Simulation summary

* MoVS3Se [P3m1]: MACE-MPA-0 (machine-learned potential) (remark: doubtful: it includes the strain energy of another functional's geometry) E_f -0.80 eV/atom